Compound & Symmetry & Method & Result \\
\hline
chalcopyrite GaAs$_{0.5}$P$_{0.5}$ & I$\bar{4}$2d & G0W0 from r2SCAN (with r2SCAN's spin-orbit coupling added) & calculated spin-orbit-corrected G0W0 minimum direct gap 2.06 eV; calculated difference between the direct and fundamental band gaps (G0W0+SOC) 0.00 eV \\
OsAs$_{4}$ & P2$_{1}$/c & G0W0 from r2SCAN (with r2SCAN's spin-orbit coupling added) & calculated spin-orbit-corrected G0W0 minimum direct gap 0.52 eV; calculated difference between the direct and fundamental band gaps (G0W0+SOC) 0.14 eV \\
CsRb$_{2}$VSe$_{3}$S & Pnma & G0W0 from r2SCAN (with r2SCAN's spin-orbit coupling added) & calculated spin-orbit-corrected G0W0 minimum direct gap 2.85 eV \\
ordered InAs$_{0.25}$P$_{0.75}$ & P$\bar{4}$3m & G0W0 from r2SCAN (with r2SCAN's spin-orbit coupling added) & calculated spin-orbit-corrected G0W0 minimum direct gap 1.09 eV; calculated difference between the direct and fundamental band gaps (G0W0+SOC) 0.00 eV \\
ordered SnSe$_{0.5}$S$_{0.5}$ & Pmc2$_{1}$ & G0W0 from r2SCAN (with r2SCAN's spin-orbit coupling added) & calculated spin-orbit-corrected G0W0 minimum direct gap 1.54 eV; calculated difference between the direct and fundamental band gaps (G0W0+SOC) 0.45 eV \\
CsCd$_{4}$As$_{3}$ & P4/mmm & G0W0 from r2SCAN (with r2SCAN's spin-orbit coupling added) & calculated spin-orbit-corrected G0W0 minimum direct gap 0.84 eV; calculated difference between the direct and fundamental band gaps (G0W0+SOC) 0.00 eV \\
Al$_{4}$HfS$_{8}$ & P2/m & G0W0 from r2SCAN (with r2SCAN's spin-orbit coupling added) & calculated spin-orbit-corrected G0W0 minimum direct gap 1.86 eV; calculated difference between the direct and fundamental band gaps (G0W0+SOC) 0.00 eV \\
NaAlGe$_{2}$P$_{4}$ & I$\bar{4}$ & G0W0 from r2SCAN (with r2SCAN's spin-orbit coupling added) & calculated spin-orbit-corrected G0W0 minimum direct gap 1.72 eV; calculated difference between the direct and fundamental band gaps (G0W0+SOC) 0.05 eV \\
KTiON & I2$_{1}$2$_{1}$2$_{1}$ & G0W0 from r2SCAN & calculated spin-orbit-corrected G0W0 minimum direct gap 4.07 eV; calculated difference between the direct and fundamental band gaps (G0W0+SOC) 0.01 eV \\
CsBeSiH$_{5}$ & Pnnm & G0W0 from r2SCAN (with r2SCAN's spin-orbit coupling added) & calculated spin-orbit-corrected G0W0 minimum direct gap 6.04 eV; calculated difference between the direct and fundamental band gaps (G0W0+SOC) 0.00 eV \\
AsS$_{3}$ & P1 & G0W0 from r2SCAN (with r2SCAN's spin-orbit coupling added) & calculated spin-orbit-corrected G0W0 minimum direct gap 3.49 eV; calculated difference between the direct and fundamental band gaps (G0W0+SOC) 0.41 eV \\
Mg9Zn2As4Te5 & R-3m & G0W0 from r2SCAN (with r2SCAN's spin-orbit coupling added) & calculated spin-orbit-corrected G0W0 minimum direct gap 2.08 eV; calculated difference between the direct and fundamental band gaps (G0W0+SOC) 0.48 eV \\
KBeSiH$_{5}$ & C2/m & G0W0 from r2SCAN & calculated spin-orbit-corrected G0W0 minimum direct gap 5.72 eV; calculated difference between the direct and fundamental band gaps (G0W0+SOC) 0.10 eV \\
lead pyrovanadate & C2/m & G0W0 from r2SCAN (with r2SCAN's spin-orbit coupling added) & calculated spin-orbit-corrected G0W0 minimum direct gap 3.98 eV; calculated difference between the direct and fundamental band gaps (G0W0+SOC) 0.08 eV \\
Ca$_{7}$Bi$_{2}$S$_{10}$ & P1 & G0W0 from r2SCAN (with r2SCAN's spin-orbit coupling added) & calculated spin-orbit-corrected G0W0 minimum direct gap 2.46 eV; calculated difference between the direct and fundamental band gaps (G0W0+SOC) 0.00 eV \\
Zn$_{5}$In$_{4}$As$_{4}$Te$_{5}$ & Imm2 & G0W0 from r2SCAN (with r2SCAN's spin-orbit coupling added) & calculated spin-orbit-corrected G0W0 minimum direct gap 1.06 eV \\
Rb$_{2}$HgCd$_{2}$Te$_{4}$ & Ibam & G0W0 from r2SCAN (with r2SCAN's spin-orbit coupling added) & calculated spin-orbit-corrected G0W0 minimum direct gap 2.18 eV; calculated difference between the direct and fundamental band gaps (G0W0+SOC) 0.00 eV \\
chalcopyrite beryllium silicon nitride & I$\bar{4}$2d & G0W0 from r2SCAN & calculated spin-orbit-corrected G0W0 minimum direct gap 5.73 eV; calculated difference between the direct and fundamental band gaps (G0W0+SOC) 0.00 eV \\
zircon-type scandium arsenate & I4$_{1}$/amd & G0W0 from r2SCAN (with r2SCAN's spin-orbit coupling added) & calculated spin-orbit-corrected G0W0 minimum direct gap 6.92 eV; calculated difference between the direct and fundamental band gaps (G0W0+SOC) 0.00 eV \\
GaN & P4/nmm & G0W0 from r2SCAN (with r2SCAN's spin-orbit coupling added) & calculated spin-orbit-corrected G0W0 minimum direct gap 2.54 eV; calculated difference between the direct and fundamental band gaps (G0W0+SOC) 0.30 eV \\
Tl$_{4}$SeCl$_{2}$ & I$\bar{4}$2d & G0W0 from r2SCAN (with r2SCAN's spin-orbit coupling added) & calculated spin-orbit-corrected G0W0 minimum direct gap 2.07 eV; calculated difference between the direct and fundamental band gaps (G0W0+SOC) 0.18 eV \\
TaIrGe & F-43m & G0W0 from r2SCAN (with r2SCAN's spin-orbit coupling added) & calculated spin-orbit-corrected G0W0 minimum direct gap 2.22 eV; calculated difference between the direct and fundamental band gaps (G0W0+SOC) 0.96 eV \\
In$_{3}$AsSe$_{6}$ & P$\bar{1}$ & G0W0 from r2SCAN (with r2SCAN's spin-orbit coupling added) & calculated spin-orbit-corrected G0W0 minimum direct gap 2.06 eV; calculated difference between the direct and fundamental band gaps (G0W0+SOC) 0.52 eV \\
Ba$_{4}$Ta$_{2}$S$_{9}$ & C2/c & G0W0 from r2SCAN (with r2SCAN's spin-orbit coupling added) & calculated spin-orbit-corrected G0W0 minimum direct gap 2.69 eV; calculated difference between the direct and fundamental band gaps (G0W0+SOC) 0.05 eV \\
Hg$_{3}$AsSCl & P3m1 & G0W0 from r2SCAN (with r2SCAN's spin-orbit coupling added) & calculated spin-orbit-corrected G0W0 minimum direct gap 3.29 eV; calculated difference between the direct and fundamental band gaps (G0W0+SOC) 0.25 eV \\
Sr$_{6}$Bi$_{3}$O & Fmm2 & G0W0 from r2SCAN (with r2SCAN's spin-orbit coupling added) & calculated spin-orbit-corrected G0W0 minimum direct gap 1.05 eV; calculated difference between the direct and fundamental band gaps (G0W0+SOC) 0.23 eV \\
MgB2N2 & R-3m & G0W0 from r2SCAN & calculated spin-orbit-corrected G0W0 minimum direct gap 6.26 eV; calculated difference between the direct and fundamental band gaps (G0W0+SOC) 2.57 eV \\
LiTeO$_{2}$Br & P2$_{1}$/m & G0W0 from r2SCAN (with r2SCAN's spin-orbit coupling added) & calculated spin-orbit-corrected G0W0 minimum direct gap 4.50 eV; calculated difference between the direct and fundamental band gaps (G0W0+SOC) 0.38 eV \\
BeHgGe2As4 & I-4 & G0W0 from r2SCAN (with r2SCAN's spin-orbit coupling added) & calculated spin-orbit-corrected G0W0 minimum direct gap 0.79 eV; calculated difference between the direct and fundamental band gaps (G0W0+SOC) 0.00 eV \\
MgSi$_{5}$P$_{2}$ & P$\bar{4}$m2 & G0W0 from r2SCAN & calculated spin-orbit-corrected G0W0 minimum direct gap 1.12 eV; calculated difference between the direct and fundamental band gaps (G0W0+SOC) 0.00 eV \\
Th$_{2}$HfSe$_{6}$ & P$\bar{3}$1m & G0W0 from r2SCAN (with r2SCAN's spin-orbit coupling added) & calculated spin-orbit-corrected G0W0 minimum direct gap 2.88 eV; calculated difference between the direct and fundamental band gaps (G0W0+SOC) 0.29 eV \\
gallium antimonate & P2$_{1}$2$_{1}$2 & G0W0 from r2SCAN (with r2SCAN's spin-orbit coupling added) & calculated spin-orbit-corrected G0W0 minimum direct gap 3.97 eV; calculated difference between the direct and fundamental band gaps (G0W0+SOC) 0.00 eV \\